Simulation summary

a (10-12)-oriented GaRuCo surface [P6_3/mmc, #194] was studied in r²SCAN, where its surface energy σ equals 1.6 J/m².
a (114)-oriented Al2BeS4 surface [I-42m, #121] was studied in r²SCAN, where its surface energy σ equals 0.7 J/m².
a (100)-oriented BeSeO4 surface [I-4, #82] was studied in r²SCAN, where its surface energy σ equals 0.5 J/m².
The (11-1) surface of MgMoO4 [P-1] was studied in r²SCAN, where its surface energy σ equals 0.7 J/m².
a (101)-oriented Al4FeGd surface [Pmma, #51] was studied in r²SCAN, where its surface energy σ equals 1.6 J/m².
Within r²SCAN+rVV10, the (103) surface of Ag2ZnSnS4 [I-42m] is found to have a surface energy σ of 0.6 J/m².
Within r²SCAN, a (231)-oriented Mo2Ti3Si3 surface [Amm2, #38] is found to have a surface energy σ of 2.1 J/m².
a (111)-oriented Ag3SrSb2 surface [C2/m, #12] was studied in r²SCAN, where its surface energy σ equals 0.5 J/m².